Computed values

[harmonic transition-state theory on RPBE//rev-vdW-DF2] C6* chain scission to 2 CCC* on Mo(110), chain-C6: a chain of bare carbon atoms: decadic logarithm of the forward rate coefficient in s⁻¹ at 200 °C = 0.0, decadic logarithm of the forward rate coefficient in s⁻¹ at 300 °C = 2.4, decadic logarithm of the forward rate coefficient in s⁻¹ at 400 °C = 4.1, log10 of the reverse rate constant in s⁻¹ at 300 °C, per site at unit coverages = 0.4
[harmonic transition-state theory on optB88-vdW//rev-vdW-DF2] dissociation of adsorbed RuOF into adsorbed RuO and F on I-precovered Ru(0001) (5.9 I atoms per nm²), surface cell area 1.02 nm² (remark: the same calculation in rev-vdW-DF2 missed its lab check on clean surfaces' barriers; the barrier may be too low, as DFT didn't follow the whole path): decadic logarithm of the forward rate coefficient in s⁻¹ at 200 °C = 4.5, decadic logarithm of the forward rate coefficient in s⁻¹ at 300 °C = 5.8, decadic logarithm of the forward rate coefficient in s⁻¹ at 400 °C = 6.7, log10 of the reverse rate constant in s⁻¹ at 300 °C, per site at unit coverages = 2.6
[harmonic transition-state theory on optB88-vdW//rev-vdW-DF2] BHCl₂(a) → BCl₂(a) + H(a) on the Ir(111) facet (remark: the same calculation in rev-vdW-DF2 missed its lab check on barriers; the saddle is mainly another motion than the bond's breaking): decadic logarithm of the forward rate coefficient in s⁻¹ at 200 °C = 10.9, decadic logarithm of the forward rate coefficient in s⁻¹ at 300 °C = 11.3, decadic logarithm of the forward rate coefficient in s⁻¹ at 400 °C = 11.6, log10 of the reverse rate constant in s⁻¹ at 300 °C, per site at unit coverages = 4.6, log₁₀ of the surface reaction probability per collision from the gas phase at 300 °C = 0.0
[harmonic transition-state theory on optB88-vdW//rev-vdW-DF2] surface reaction CCHCHCHCCH₂CH₂CO(ads) + O(ads) → CCHCHCHCCHCH₂CO(ads) + OH(ads) on Rh(211) (remark: the same calculation in rev-vdW-DF2 missed its lab check on barriers): log10 of the site-normalized forward rate constant in s⁻¹ at unit coverages, 200 °C = -1.0, log10 of the site-normalized forward rate constant in s⁻¹ at unit coverages, 300 °C = 1.3, log10 of the site-normalized forward rate constant in s⁻¹ at unit coverages, 400 °C = 2.9, log10 of the reverse rate constant in s⁻¹ at 300 °C, per site at unit coverages = -2.6
[harmonic transition-state theory on optB88-vdW//rev-vdW-DF2] loss of one H atom from adsorbed C₂H₄ to the Al/Sc-terminated Al₃Sc(111) surface, leaving CH₂CH* and H* (remark: the same calculation in rev-vdW-DF2 missed its lab check on barriers): decadic logarithm of the forward rate coefficient in s⁻¹ at 200 °C = 3.5, decadic logarithm of the forward rate coefficient in s⁻¹ at 300 °C = 5.2, decadic logarithm of the forward rate coefficient in s⁻¹ at 400 °C = 6.4, log10 of the reverse rate constant in s⁻¹ at 300 °C, per site at unit coverages = 5.5, log₁₀ of the surface reaction probability per collision from the gas phase at 300 °C = -3.3